DFT results

HISS run on α-quartz silicon(IV) oxide, B–Cu defect pair (B_Si–Cu_i), N↑ − N↓ equivalent to 0 μB at q = 0 and 1 μB at q = -1 (remark: one charge is never the lowest (negative U); from an extrapolated curve; such barriers missed their lab check, and real ones can be far lower) finished: classical electron capture barrier at charge 0 from the configuration coordinate diagram = 0.35 eV, electron capture barrier from Marcus theory (initial charge state 0) = 0.34 eV
HSE06 run on anatase titanium(IV) oxide (space group I4_1/amd), substitutional Zn impurity at the Ti site (Zn_Ti), N↑ − N↓ equivalent to 2 μB at q = +2 and 1 μB at q = +1 (remark: the same atoms are lower as another defect; the carrier changes its orbital on the way; from an extrapolated curve; such barriers missed their lab check, and real ones can be far lower) finished: classical electron capture barrier at charge +2 from the configuration coordinate diagram = 0.45 eV
DD-r²SCAN run on HfZrO4 (space group Pc), C on O's site, on the O site with 2 Hf + 2 Zr neighbours at a mean 2.19 Å, net spin 1 μB at charge -1 and 0 μB at charge -2 (remark: one charge is never the lowest (negative U); the host also self-traps holes; from an extrapolated curve; such barriers missed their lab check, and real ones can be far lower) finished: Eb,p (classical, CC diagram, q = -2 before capture) = 1.45 eV
DD-r²SCAN run on gallium mononitride, Mn–vacancy defect pair (Mn_Ga–V_N), N↑ − N↓ equivalent to 3 μB at q = +2 and 4 μB at q = +1 (remark: from an extrapolated curve; such barriers missed their lab check, and real ones can be far lower) finished: classical electron capture barrier at charge +2 from the configuration coordinate diagram = 1.50 eV, Eb,p (classical, CC diagram, q = +1 before capture) = 0.01 eV